Calculated properties

Calculations on thermal ALD of Cu on Cu(111) from Cu(hfac)(cod), then NH3, then H2 (doses: 10 Pa for 2 s then 100 Pa for 10 s then 100 Pa for 10 s, with 5 s purges, cod: 1,5-cyclooctadiene, hfac: hexafluoroacetylacetonate) with a mean-field microkinetic model on r2SCAN+rVV10//rev-vdW-DF2 (worse than guessing on published processes) (remark: this model missed its lab check; the precursor already loosens a ligand as it lands; the model has no sink for the precursor's carbon, so any that stays limits growth; self-limited growth, with solid C favoured; growth that counts as self-limited may still rise with the dose) yield a net per-cycle Cu growth at 300 °C of 1.8 atoms/nm².